DFT results

| Formula | System | Method | Remark | Doping-induced shift of the lowest sublevel of the split valence band edge [eV] | Spectral weight carried by the lowest component of the split valence band maximum [%] | Shift of the second-lowest VBM sublevel (doped − undoped) [eV] | Weight of the second-lowest split VBM level in the spectral function [%] | Energy shift with doping of the third-lowest level split from the valence band edge [eV] | Third-lowest split VB-edge level spectral weight [%] |
|---|---|---|---|---|---|---|---|---|---|
| Zn₂SnO₄ (P₄₁₂₂) with 6.25% of the O sites occupied by Cl (3.1×10²¹ cm⁻³) | periodic array of neutral dopants, site beside 3 Zn and 1 Sn, at the undoped r2SCAN lattice, no spin-orbit coupling | HSE06 on r²SCAN geometries | not checked against measurements | -0.235 | 18 | -0.148 | 7 | -0.082 | 28 |